* Li2S [Immm, no. 71], neutral S interstitial, under +3.6% of biaxial strain in the (110) plane, 24-atom cell: DFT-PBE max. displacement of host atoms 1.012 Å
* Al4PAs3 [Amm2], neutral Cu interstitial, 32-atom cell: DFT-PBE max. displacement of host atoms 0.084 Å
* AgInS2 [Fdd2, no. 43], neutral In interstitial, under -1% of biaxial strain in the (110) plane, 32-atom cell: DFT-PBEsol max. displacement of host atoms 1.983 Å
* ordered W0.5Mo0.5O3 [P4cc, no. 103], neutral O vacancy defect (next to 1 W), 32-atom cell: DFT-PBEsol (remark: doubtful) max. displacement of host atoms 0.598 Å
* Ga2AlP3 [P3m1], neutral Ga interstitial, 36-atom cell: DFT-PBEsol max. displacement of host atoms 0.139 Å
* Si4C3Ge [P-43m, no. 215], neutral Si interstitial, 64-atom cell: DFT-PBE max. displacement of host atoms 1.888 Å
* ordered MgTe0.5S0.5 [P-4m2, no. 115], neutral F interstitial, 32-atom cell: DFT-PBE max. displacement of host atoms 0.348 Å
* Ge3N4 [I-43d], neutral H interstitial, 28-atom cell: DFT-PBE max. displacement of host atoms 0.117 Å